- freestanding Hf₀.₅Zr₀.₅O₂ membrane with (110) faces and 8 cation layers, derived from the polar oIII polymorph (Pca2_1), polar axis c, Hf and Zr in alternate planes, with 3 × (O replaced by NH) on each face per 37 Å² cell: one-shot HSE06 on r2SCAN+rVV10 orbitals and geometries (remark: this method missed its lab check; sensitive to the arrangement of H; the k-mesh can miss a band edge) ionisation energy (from the bulk band edge, mean of both faces) 6.92 eV
- freestanding HfO₂ membrane with (010) faces and 6 cation layers, derived from the polar oIII polymorph (Pca2_1), polar axis c, with 2 HF taken up on each face per 26 Å² cell: r2SCAN+rVV10 (remark: not checked against measurements; sensitive to the arrangement of H; the k-mesh can miss a band edge) ionisation energy (mean of both faces) 7.92 eV, electron affinity (mean of both faces) 2.85 eV, calculated band gap (counting any surface states) 5.07 eV